DFT results

4H-silicon carbide (space group No. 186), point defect Mn_Si, 4H polytype, charge -2, spin 5/2, on the hexagonal site of Si, about C3v symmetry, nucleus: C with 4 Si at 1.87 to 1.91 Å, 4.79 Å from the atom with the most spin, mean of 3 alike by DD-PBE0 on HSE06 geometries => isotropic ¹³C hyperfine coupling a 1.38 MHz, axial ¹³C hyperfine coupling b (A∥ = a + 2b) 0.23 MHz, net spin on the atom (in its Voronoi cell) 0.005 electrons
carbon (space group No. 227), V_C–V_C complex, charge 0, spin 1, about C2 symmetry, nucleus: C with 3 C at 1.50 to 1.51 Å, 2.64 Å from the atom with the most spin, mean of 2 alike by r²SCAN on HSE06 geometries (remark: the ground state is unsure; may be spin-contaminated; in a test radical the isotropic part was over 25% off the all-electron value) => isotropic ¹³C hyperfine coupling a -52.7 MHz, axial ¹³C hyperfine coupling b (A∥ = a + 2b) -16.0 MHz